First-principles data

## ordered Hf₀.₂Zr₀.₈S₂ [I4/m, no. 87]
PBEsol results
mass density: 4.864 g/cc
avg. NN distance r_NN: 2.664 angstrom
lattice constant a: 9.771 angstrom
c: 6.179 angstrom
average distance from the S site to its 4 nearest neighbors: 2.676 angstrom

## Ru₃IrO₈ [C2/m, no. 12], biaxially strained by -0.75% in the (001) plane
revTPSS results
N(E) within ~0.4 eV of E_F: 0.512 states/eV per atom

## iridium ditelluride [C2/m, no. 12]
PBEsol results
N(E) within ~0.2 eV of E_F: 0.196 states/eV per atom

## spinel magnesium ferrite
r2SCAN results
net magnetic moment μ: 0.0 μB per atom
measured: saturation moment per atom = 0.157 μB (spinel, 0 K)

## Sc₃C₂I [P-3m1, no. 164], in the unit cell of Y₃C₂I
PBE results
average electron effective mass: 0.74 m_0

## GeZr₂O₆ [C2, no. 5]
SevenNet-l3i5 (machine-learned potential) results
remark: doubtful
formation energy per atom: -2.6 eV/atom

## Na₉Ga₄ [Cmcm, no. 63]
r2SCAN results
lattice constant a: 5.340 angstrom
lattice parameter b: 9.252 angstrom
c: 27.21 angstrom
mass density: 2.401 g/cc
avg. NN distance r_NN: 2.891 angstrom
shortest Na nearest-neighbour distance: 3.020 angstrom

## ordered GaTe₀.₅S₀.₅ [P4/mmm, no. 123]
PBE results
mass density: 5.527 g/cc
avg. NN distance r_NN: 2.933 angstrom
lattice constant a: 3.318 angstrom
c: 8.160 angstrom
average distance from the Ga site to its 13 nearest neighbors: 3.185 angstrom